First-principles data

With r²SCAN, we obtain for Zr3InN in #47 a mean Bader charge (Zr) of 1.07 e, a mean Bader charge (In) of -1.20 e and a mean Bader charge (N) of -2.02 e.
Calculations on Ru2TaSn in #139 with r²SCAN yield an electrons per atom (filled shells, Sn 5p) of 2.7 and a band centre from the Fermi level (filled shells, Sn 5p) of -4.71 eV.
Calculations on CuSn(SO4)2 in P-1 with r2SCAN+U yield a magnetic moment of 0.00 μB per atom.
Calculations on ZnFeCrO4 in Imma with r2SCAN+U yield a hole mass (along c) of 1.8 m_e, a hole mass (along b) of 2.0 m_e and a hole mass (along a) of 2.8 m_e.
Calculations on LaSc5In6 in #71 with r²SCAN yield an interband ε2 (0.5 eV) of 30, an interband ε2 (0.75 eV) of 37, an interband ε2 (1 eV) of 45, an interband ε2 (1.25 eV) of 36, an interband ε2 (1.5 eV) of 30 and an interband ε2 (2 eV) of 21.
Calculations on B2 OsAl with r²SCAN yield a permittivity at 633 nm (ε1) of -9.6 and a permittivity at 633 nm (ε2) of 2.3.
Calculations on Cs7Ni4F15 in #14 with r2SCAN+U yield a volume of 18.9 Å³ per atom.
Calculations on Ta5NbMo4 in P4/mmm with r²SCAN yield a states at the Fermi level of 0.85 per eV per atom.
Calculations on Mg2Ir2Ge in P4/mbm with r²SCAN yield a mean Bader basin volume (Mg) of 5.9 Å³, a mean Bader basin volume (Ir) of 27.5 Å³ and a mean Bader basin volume (Ge) of 17.2 Å³.
With r²SCAN, we obtain for Co3Ir2 in #12 a unscreened plasma energy of free electrons of 5.31 eV, a least unscreened plasma energy over polarisations of 4.81 eV, a plasmonic quality −ε1/ε2 at 633 nm of 0.13, a sunlight absorbed by an opaque piece of 31 %, a daylight through a 10 nm film of 13 % and a width of hyperbolic range of 0.00 eV.
Calculations on Na6HgCl8 in Fm-3m with r²SCAN yield a field gradient Vzz (Na) of 0.088 ×10²¹ V/m², a field gradient's asymmetry (Na) of 0.21, a quadrupole coupling size (Na) of 0.222 MHz, a highest NQR line (Na) of 0.112 MHz and a field gradient Vzz (Hg) of 0.00 ×10²¹ V/m².
With HSE06, we obtain for V3BO6 in #62 a sizes of the largest moments within atomic spheres (V) of 1.50 μB.